Computed values

| Crystal | Space group | System | Functional | Remark | Result |
|---|---|---|---|---|---|
| monoclinic HfO2 | P21/c | Ti on Hf's site next to a vacancy of O, charge -1, spin 1/2, on the O site with 3 Hf at a mean 2.08 Å, about C1 symmetry, nucleus: Ti with 6 O at 2.04 to 2.41 Å, part of the defect and with the most spin | r2SCAN on HSE06 geometries | - | spin-up minus spin-down electron count in the atom's Voronoi cell 1.034 electrons |
| a-InGaZnO4 model prepared by cooling at 3 K/ps | - | O atom (bonded to 3 Ga and 1 Zn; 3.21 Å from the defect) at an O vacancy (charge 0; the missing O was bonded to 1 Ga and 3 Zn; nearest metals Ga at 1.6 Å, Zn at 1.8 Å, Zn at 1.8 Å, Zn at 3.1 Å and Ga at 3.4 Å) | HSE06 on r2SCAN geometries | such values missed their lab check; a learned potential made the glass | nuclear quadrupole coupling constant C_Q of ¹⁷O -3.88 MHz |
| wurtzite AlN with hafnium substituted on 6.25% of cation sites and a compensating cation-vacancy concentration of 2.08% of cation sites | - | (0001) film, εxx = εyy = +2%, single SQS cell (Al44Hf3N48), single ferroelectric domain | PBEsol | not checked against measurements | stiffness coefficient C11 315 GPa; stiffness coefficient C12 112 GPa; stiffness coefficient C13 107 GPa; stiffness coefficient C33 237 GPa; stiffness coefficient C44 110 GPa |
| clean Ru(0001) surface versus an a-SiO2 surface with 4.1 OH groups per nm² | - | initial uptake of RuO4 after the inhibitor acetylacetone (enol) (100 Pa; a full layer wherever it stays), precursor gas at 10 Pa | transition-state theory on r2SCAN+rVV10 (no better than guessing on published processes) | this method missed its lab check on sticking probabilities; first steps on ideal surfaces, not a film's selectivity; one patch of a glass that a learned potential made; the limits are for a further step that takes 1 s or no time; the slab has a lower form; this approach missed its lab check on selectivity; uptake on Ru(0001) may be too high | lower bound on log10 of the ratio of uptake rates, Ru(0001) to SiO2, at 150 °C 11.3; lower bound on log10 of the ratio of uptake rates, Ru(0001) to SiO2, at 250 °C 10.0; lower bound on log10 of the ratio of uptake rates, Ru(0001) to SiO2, at 350 °C 9.1; orders of magnitude by which uptake on Ru(0001) is faster than on SiO2 at 150 °C, upper limit 23.4; orders of magnitude by which uptake on Ru(0001) is faster than on SiO2 at 250 °C, upper limit 22.0; orders of magnitude by which uptake on Ru(0001) is faster than on SiO2 at 350 °C, upper limit 21.1 |
| an interstitial O2 molecule in amorphous In-Ga-Zn oxide (In:Ga:Zn = 4:1:1) | - | charge -2, as a peroxide ion, with O bonded to In at 2.12 Å, In at 2.39 Å, and O bonded to In at 2.21 Å, In at 2.37 Å | r2SCAN | a learned potential made the glass; in a larger cell the conduction band may take its electrons | O–O bond distance 1.475 Å; harmonic frequency of the defect's highest localized mode with the host clamped 887 cm-1; Bader charge averaged over those O atoms -0.70 e |
| amorphous 2:1:1 indium-gallium-zinc oxide | - | O atom (bonded to 2 In and 2 Zn at 1.98 to 2.29 Å), quenched structure 5, no defects | HSE06 on r2SCAN geometries | such values missed their lab check; a learned potential made the glass | nuclear quadrupole coupling constant C_Q of ¹⁷O 0.95 MHz |
| HfO2/SiO2 on Si(001) (model 2) | - | O atom (bonded to 1 Si at 1.62 Å and 3 Hf at 2.19 to 2.79 Å; 1.9 Å into the amorphous HfO2 from the SiO2/HfO2 interface nearest the channel's upper face) in a stack | HSE06 ΔSCF | atoms' shifts narrowly missed their lab check; one small model of the interface; includes this model's interface dipole | O 1s core-electron binding-energy shift ΔEb against the interior average of the amorphous SiO2 on the top face of the channel -0.71 eV |
| tetragonal (P42/nmc) HfO2 with Gd on 6.25% of the cation sites, Ti on 3.12% of the cation sites and compensating vacancies on 1.56% of the O sites | - | stress-free, one quasi-random Hf29Gd2TiO63 cell | r2SCAN+rVV10 | - | density (ρ) 10.231 g/cm³; effective polar optical phonon frequency 212 cm-1 |
| non-crystalline TiO2 with 4.1 surface OH groups per square nanometer | - | reaction O-H* + MoO2Cl2 → O-MoO2Cl* + HCl at a full inhibitor layer of butylphosphonic acid (bound by BuPO3H2 + OH* → PC4H10O3* + H2O; 3.4 per nm²), less one molecule per cell,, 1.46 nm² slab cell, gas phase at 10 Pa | transition-state theory on optB88-vdW//r2SCAN+rVV10 | not checked against measurements; a lower path may exist; an unconfirmed saddle; one patch of a glass that a learned potential made; the reference layer relaxed to a lower form; with estimated vibrations | Arrhenius parameter Ea for the rate constant from the adsorbed state at 400 °C 1.24 eV; decadic logarithm of the rate coefficient in s⁻¹ for reaction out of the adsorbed state at 400 °C 3.9; lg of the reactive collision probability at the surface at 400 °C -9.2 |
| a stack of α-In2Se3-type Ga2Se3 (fourfold side up), α-In2Se3-type Ga2Se3 (fourfold side up) and α-In2Se3-type Ga2Se3 (fourfold side down) (bottom to top) in AcBbA BaCcB CaAbC stacking | - | sites lettered from the bottom, anions in capitals | optB86b-vdW | not checked against measurements; rough, as the gap is nearly or fully closed | interlayer binding energy Eb per interface 19.26 meV/Å^2; ΔV (top vacuum − bottom vacuum) 703.3 mV; vertical electric polarisation P_2D (upwards taken as positive) 6.227 pC/m |
| rearranged model of NH2- and NH-bearing amorphous Si3N4 with Br replacing NH2 at an areal density of 1.7 nm⁻² | - | 1.16 nm² supercell | r2SCAN+rVV10 | one patch of a glass that a learned potential made | valence band maximum of the slab's upper half relative to vacuum -5.66 eV; E_CBM − E_vac for the slab's top half -1.34 eV |
| BN | F-43m | H interstitial, net charge +1 e | r2SCAN | - | shortest H–N interatomic distance 1.01 Å; shortest H–B interatomic distance 1.40 Å; distance between H and its 2nd closest neighboring N atom 1.74 Å; H–B distance (2nd to 3rd nearest B atoms) 1.87 Å |
| amorphous In-Zn oxide (In:Zn = 1:1) | - | O atom (bonded to 2 In and 2 Zn at 1.97 to 2.25 Å), defect-free, quenched sample 1 | LAK on r2SCAN geometries | such values missed their lab check; a learned potential made the glass | nuclear quadrupole coupling constant C_Q of ¹⁷O 0.67 MHz |
| antiparallel bilayer of GaS in AbbA CbbC stacking | - | atomic planes listed from the bottom, A/B/C for anions and a/b/c for cations | rev-vdW-DF2 | not checked against measurements | rigid-layer shear mode frequency 16.5 cm-1; layer-breathing mode (LBM) frequency for rigid layers 29.0 cm-1 |
| gas-phase reaction SiMe3(OEt) + H2O → SiMe2(OH)(OEt) + CH4 | - | - | CCSD(T)//PBE0-D3(BJ) | - | heat of reaction at 298 K (ΔH, negative if exothermic) -114.5 kJ/mol |
| single gas-phase pair of neutral Fe and Hf atoms | - | pair energy minus the sum of the isolated-atom energies, lowest state found | scalar-relativistic Hartree-Fock | not checked against measurements; lacks spin-orbit coupling, which matters here | two-body interaction energy at 1.6 Å separation 10.33 eV; two-body interaction energy at 1.8 Å separation 5.807 eV |
| Cr3Si-type Nb3Si | - | r2SCAN-relaxed structure | r2SCAN + spin-orbit coupling + Boltzmann transport with a constant relaxation time | the same calculation in r2SCAN missed its lab check on Hall coefficients for a constant mean free path; the lattice has imaginary phonons at 295 K in one or more functionals | ordinary RH (295 K, B → 0) 1.62 ×10⁻¹⁰ m³/C |
| ZnO | - | oxygen vacancies, charge state +2, free-carrier scattering neglected, defect concentration 1 × 10²⁰ cm⁻³ | PBEsol (partly with r2SCAN force constants) + T-matrix and Boltzmann transport | the same calculation in r2SCAN missed its lab check on dopants that give free carriers; the defect's scattering is probably a little low; the longest shear waves are probably too slow; a lower structure may have been missed; this charge state may not be the stable one | mean phonon-defect scattering rate τ⁻¹ at a frequency of 0.5 THz 0.13 ns⁻¹; mean phonon-defect scattering rate τ⁻¹ at a frequency of 1 THz 1.8 ns⁻¹ |
| gaseous TiCl3(NHMe) | - | name: trichloro(methylamido)titanium | ωB97M-V//ωB97X-D3(BJ) | not checked against measurements; unsure, as CCSD(T) disagrees | first VDE of the corresponding monoanion 2.78 eV |
| monoclinic (P21/c) ZrO2 with C on 3.12% of the cation sites | - | stress-free, one quasi-random Zr31CO64 cell | r2SCAN+rVV10 | - | mean Born dynamical charge of C 2.67 e; mean Born dynamical charge of Zr 5.27 e; mean Born dynamical charge of O -2.60 e |
| the gas-phase dissociative electron attachment e⁻ + PH2(vinyl) → PH(vinyl) + H⁻ | - | - | B2GP-PLYP-D3(BJ)//ωB97X-D3(BJ) | not checked against measurements | thermochemical reaction threshold ΔE(0 K) 2.66 eV |
| SiH3(ads) on NiSi(111), mixed Ni–Si termination | - | supercell area of 1.16 nm² | RPBE//rev-vdW-DF2 | not checked against measurements | average formation energy per adsorbate at a coverage of 0.9 nm⁻², relative to gas-phase SiH4 and H2 -0.53 eV; average formation energy per adsorbate at a coverage of 2.6 nm⁻², relative to gas-phase SiH4 and H2 -0.49 eV; average formation energy per adsorbate at a coverage of 3.5 nm⁻², relative to gas-phase SiH4 and H2 -0.37 eV; average formation energy per adsorbate at a coverage of 4.3 nm⁻², relative to gas-phase SiH4 and H2 -0.29 eV; average formation energy per adsorbate at a coverage of 5.2 nm⁻², relative to gas-phase SiH4 and H2 -0.19 eV; average formation energy per adsorbate at a coverage of 6.0 nm⁻², relative to gas-phase SiH4 and H2 -0.03 eV |
| uncovered β-Ga2O3(010) | - | reaction HfCl4 → HfCl3* + Cl* (dissociative adsorption), 1.37 nm² supercell | r2SCAN+rVV10 | not checked against measurements | adsorption energy before reaction (negative if bound) -3.89 eV; reaction energy relative to the separated reactants -4.08 eV; reaction energy ΔE, separated reactants → product, at the most favorable site found -4.58 eV |
| reaction RuO(dmpd)* → RuO* + dmpd* on Ru(10-15) | - | dmpd: 2,4-dimethylpentadienyl | harmonic transition-state theory on rev-vdW-DF2 | this method missed its lab check on barriers | log10 of the forward rate constant in s⁻¹ at 200 °C 10.3; log10 of the forward rate constant in s⁻¹ at 300 °C 10.7; log10 of the forward rate constant in s⁻¹ at 400 °C 11.0; log10 of the backward rate constant in site⁻¹ s⁻¹ at 300 °C and unit coverages 3.7 |